DFT results

| Crystal | Symmetry | System | Functional | Remark | Result |
|---|---|---|---|---|---|
| appearance of H⁺ from gaseous SnH2(OH2) under electron impact (co-products: SnH(OH2) + 2 e⁻) | - | - | B2GP-PLYP-D3(BJ)//ωB97X-D3(BJ) | not checked against measurements | thermochemical threshold energy at 0 K 16.23 eV |
| the reaction CH3CH(CH3)NCHCNCH(CH3)CH3* → CH3CH(CH3)NCHCNC(CH3)CH3* + H* on Si-terminated NiSi2(111) | - | - | r2SCAN+rVV10//rev-vdW-DF2 | the same calculation in rev-vdW-DF2 missed its lab check | activation barrier from the adsorbed reactant 0.67 eV |
| amorphous In-Ga-Zn oxide (In:Ga:Zn = 1:1:2) | - | Zn atom (bonded to 4 O; 3.92 Å from the defect) at an O vacancy (charge +2; the missing O was bonded to 2 In and 2 Zn; nearest metals In at 2.0 Å, Zn at 2.4 Å, In at 2.5 Å, Zn at 3.2 Å and Zn at 3.3 Å) | LAK on r2SCAN geometries | such values missed their lab check; a learned potential made the glass; includes a lasting rearrangement of the glass | quadrupole coupling C_Q of ⁶⁷Zn -32.4 MHz |
| Pt(CO)2(ads) on PtSi(011) (b < a < c setting) with outermost Si layer | - | - | r2SCAN+rVV10//rev-vdW-DF2 | the same calculation in rev-vdW-DF2 missed its lab check | formation energy (against Pt(s), CH4(g), H2O(g) and H2(g)) 3.29 eV |
| gaseous SiClBrI2 | - | name: bromochlorodiiodosilane | PBE0-D3(BJ)//ωB97X-D3(BJ) | not checked against measurements | adiabatic ionization energy (the cation is rearranged) 9.23 eV; vertical electron affinity 0.55 eV; adiabatic electron affinity 1.67 eV; anion vertical detachment energy 2.79 eV |
| decomposition of adsorbed SiH2Cl2 to adsorbed SiH2Cl and adsorbed Cl on silicon-terminated C54 TiSi2(111) with 8.8 preadsorbed bromine atoms per square nanometer | - | A = 1.36 nm² | harmonic transition-state theory on optB88-vdW//rev-vdW-DF2 | the same calculation in rev-vdW-DF2 missed its lab check on clean surfaces' barriers; the surface itself rearranges; an adsorbed state may be short-lived; the layer has a lower arrangement that the search missed; counts from the reactant's rearranged layer; the top may be too high, as its layer is in a higher form than the reactant's; the search may have missed a lower arrangement of the layer; may include a further rebuilding of the surface; the layer is metastable; only an estimate, as no saddle converged | log10 of the backward rate constant in s⁻¹ (300 °C, per site at unit coverages) -8.9 |
| GaN(0001)–Al2O3 interface structure | - | O atom (bonded to 3 Al at 1.79 to 2.17 Å; 5.1 Å from the defect's centre; 4.7 Å into the amorphous Al2O3 from the interface at the N face (000-1) of GaN) at an O vacancy (charge 0; 4.8 Å into the amorphous Al2O3 from the interface at the Ga face (0001) of GaN) in a stack | r2SCAN ΔSCF on HSE06 geometries | atoms' shifts narrowly missed their lab check; one small model of the interface; the glass has partly ordered | core-level O 1s binding-energy shift (relative to the mean line inside the amorphous Al2O3 without the defect) -0.91 eV |
| reaction Ti(N(CH3)2)2(NH)Cl2* → Ti(N(CH3)2)2(NH)Cl* + Cl* on N/Ti-terminated TiN(100) | - | - | harmonic transition-state theory on optB88-vdW//rev-vdW-DF2 | the same calculation in rev-vdW-DF2 missed its lab check on barriers | log10 of the forward rate constant in s⁻¹ (200 °C) 7.1; log10 of the forward rate constant in s⁻¹ (300 °C) 8.2; log10 of the forward rate constant in s⁻¹ (400 °C) 8.9; log10 of the backward rate constant in s⁻¹ (300 °C, per site at unit coverages) 5.9 |
| amorphous 1:2:1 indium-gallium-zinc oxide | - | Ga atom (bonded to 4 O; 3.59 Å from the defect) at interstitial H (charge -1; as H on metal; nearest metals Ga at 1.5 Å, Ga at 2.7 Å, In at 2.8 Å, Ga at 3.0 Å and Ga at 3.0 Å) | LAK on r2SCAN geometries | such values missed their lab check; a learned potential made the glass; usually not the lowest form at this charge; includes a lasting rearrangement of the glass | quadrupole coupling C_Q of ⁷¹Ga 19.1 MHz |
| gas-phase proton-transfer reaction Al(CH3)3 + HCOOH → Al(HCOO)(CH3)2 + CH4 | - | - | transition-state theory with Eckart tunneling on ωB97M-V//ωB97X-D3(BJ) | this method missed its lab check on rates; in ωB97M-V at 300 °C it's limited by collisions, so only an upper bound; overstated, as the saddle lies below the reactants | log10 of the reaction probability per collision (100 °C, high-pressure limit) 0.0; log10 of the reaction probability per collision (200 °C, high-pressure limit) 0.0; log10 of the reaction probability per collision (300 °C, high-pressure limit) 0.0; log10 of the reaction probability per collision (400 °C, high-pressure limit) -0.3 |
| gas-phase dissociative ionization e⁻ + GeMeF2 → GeF2 + CH3⁺ + 2 e⁻ | - | - | CCSD(T)//ωB97X-D3(BJ) | not checked against measurements | thermochemical threshold energy at 0 K 10.79 eV |
| CoSi2 | Fm-3m | CaF2-type, (110) biaxial tension, equal in-plane strains, zero out-of-plane normal stress | r²SCAN | past the first instability in r2SCAN | lowest phonon frequency (over a small supercell's wavevectors without the translations, negative if imaginary, at 6% biaxial strain) -2.75 THz; lowest phonon frequency (over a small supercell's wavevectors without the translations, negative if imaginary, at 8% biaxial strain) -4.22 THz; lowest phonon frequency (over a small supercell's wavevectors without the translations, negative if imaginary, at 13.5% biaxial strain) -5.47 THz |
| RhSi (011) surface | Pnma | outer planes as cut: Rh2/Rh2/Si2/Si2 at depths of 0.0/0.3/1.0/2.1 Å, axes: 5.6 × 3.1 × 6.4 Å | r2SCAN+rVV10//rev-vdW-DF2 | not checked against measurements | work function 4.69 eV |
| cubic BN | - | H replacing N (HN), charge state -2, off-site H (interstitial–vacancy-like), free-carrier scattering neglected, defect concentration 1×10²⁰ cm⁻³ | PBEsol (partly with r2SCAN force constants) + T-matrix and Boltzmann transport | the same calculation in r2SCAN missed its lab check on dopants that give free carriers; from a small supercell, whose images affect the defect strongly; rough, as a distortion around the defect is nearly unstable | lattice thermal conductivity at 300 K (with only the defect's mass change) 754 W/(m K) |
| the aqueous cleavage of the Si-H bond of SiHF2-H by water | - | 3 further explicit waters, in pure water, associative path | PBE0-D3(BJ)/SMD//B3LYP-D4 | this method missed its lab check | Gibbs energy of the reactant complex relative to the separated reactants (25 °C) 27.9 kJ/mol; Gibbs energy of the first transition state relative to the separated reactants (Si-O forms and H transfer, 25 °C) 50.4 kJ/mol; Gibbs energy of the second transition state relative to the separated reactants (Si-H breaks and H transfer, 25 °C) 56.3 kJ/mol; Gibbs energy of the product complex relative to the separated reactants (25 °C) -77.4 kJ/mol |
| adsorbed HF on an unsupported WSe2 monolayer | - | adsorbed as the whole molecule, 0.66 per square nanometre | RPA+rSE@PBEsol//r2SCAN+rVV10 | not checked against measurements; probably bound too strongly, as single excitations are large | adsorption energy (negative if bound) -0.12 eV |
| interstitial fluorine in a monoclinic HfO2(010) stack between TiN(001) electrodes | - | 2.3 angstrom beneath interface no. 1 within the electrode, 9.4×10¹³ per square centimetre | r²SCAN | one site in one model; the defect moves or rebonds away from this site; only its sign was checked against measurements | shift of the electron barrier (positive if the effective work function rises) -0.01 eV |
| HfO2, tetragonal, S.G. P42/nmc, 9.38% of cation sites occupied by Si | - | fully relaxed, single Hf29Si3O64 SQS | r2SCAN+rVV10 | the tetragonal cell is distorted, and is tetragonal only on average | effective coordination number of Si 4.0; mean bond length of Si 1.665 Å; effective coordination number of Hf 6.3; mean bond length of Hf 2.117 Å; effective coordination number of O 2.8; mean bond length of O 2.033 Å |
| clean Co(0001) | - | ordered monolayer of the phosphonic acid C8H19O3P (R-PO(OH)2 → RPO3H* + ½ H2, R = octyl), 3.17 × 10¹⁴ molecules/cm², 1 per cell | rev-vdW-DF2 | this kind of calculation missed its lab check | monolayer thickness (from the uncoated surface's top atom to the molecules', not counting H) 8.6 Å |
| In(acac)3 adsorbed on fluorinated bixbyite In2O3(111), with 10.1 F per nm² | - | adsorbed as the whole molecule, 0.56 per square nanometre | ωB97M-V//r2SCAN+rVV10 | not checked against measurements; partly dissociated, with a bond stretched by over 18%; one of several forms of this termination | adsorption energy (negative if bound) -2.62 eV |
| clean Si(001)-2×1, strained by +1.5% in its plane | - | reaction Sb (second layer) + Si (top layer) → Sb (top layer) + Si (second layer) (direct exchange between the top two layers; the two bonded atoms swap places directly, with no adatom or vacancy to help), 2.44 nm² cell | transition-state theory on rev-vdW-DF2//r2SCAN+rVV10 | not checked against measurements; a bare dimer is flat rather than buckled in some state; its electronic state is in doubt; on this stretched face a flat dimer may be lower | log10 of the rate constant of crossing the barrier in s⁻¹ (400 °C) 6.8; log10 of the rate constant of crossing the barrier in s⁻¹ (600 °C) 8.3; log10 of the rate constant of crossing the barrier in s⁻¹ (800 °C) 9.2; log10 of the rate constant of crossing the barrier in s⁻¹ (1000 °C) 9.9 |
| amorphous In-Zn-O with In:Zn = 1:2 | - | Zn atom (bonded to 4 O; 3.80 Å from the defect) at an O vacancy (charge +2; the missing O was bonded to 2 In and 2 Zn; nearest metals In at 2.2 Å, Zn at 2.3 Å, Zn at 2.4 Å, In at 2.6 Å and Zn at 3.4 Å) | HSE06 on r2SCAN geometries | such values missed their lab check; a learned potential made the glass; includes a lasting rearrangement of the glass | quadrupole coupling C_Q of ⁶⁷Zn -18.5 MHz |
| dissociation step Al(N(CH3)2)3Cl(ad) → Al(N(CH3)2)3(ad) + Cl(ad) on the Al/Ir-terminated IrAl(110) slab | - | - | harmonic transition-state theory on optB88-vdW//rev-vdW-DF2 | the same calculation in rev-vdW-DF2 missed its lab check on barriers | log10 of the forward rate constant in s⁻¹ (200 °C) 0.0; log10 of the forward rate constant in s⁻¹ (300 °C) 2.4; log10 of the forward rate constant in s⁻¹ (400 °C) 4.0; log10 of the backward rate constant in s⁻¹ (300 °C, per site at unit coverages) -1.1 |
| gaseous SnCl(AsH3) | - | name: (arsine)chlorotin | ωB97M-V//ωB97X-D3(BJ) | not checked against measurements | adiabatic electron affinity (the anion is in loosely held pieces) 1.25 eV |